When V4SiC3 (P63/mmc, hexagonal) is calculated with r2SCAN, the formation energy from the elements is -0.56 eV per atom. When Cu2ZnSiTe4 (Pc, monoclinic) is calculated with r2SCAN, the volumetric mass density is 5.71 g/cm³, the energy relative to competing phases is 13 meV per atom and the cohesive energy is 3.10 eV per atom. Experimentally, Cu2ZnSiTe4 (tetragonal) has a density of 5.795 g/cm³ (from X-ray cell).